antipolar o-HfO2 (Pbca) with 6.25% of cation sites occupied by Sr and 12.5% by Ta, zero pressure, one Hf26Ta4Sr2O64 SQS; r2SCAN+rVV10; volume per cation 33.22 Å3
monoclinic indium gallium zinc oxide (InGaZnO4) (P2/m), complex of lithium on the zinc site and magnesium on the zinc site, Ga and Zn ordered in rows, charge 0, spin 1/2, about C1 symmetry, nucleus: Mg with 5 O at 1.97 to 2.17 Å, part of the defect, 4.1 Å from the atom with the most spin; HSE06; magnesium-25 quadrupole coupling constant eQV_zz/h -2.63 MHz; nuclear quadrupole coupling asymmetry η 0.45; site spin magnetisation (Voronoi-cell integration) 0.000 electrons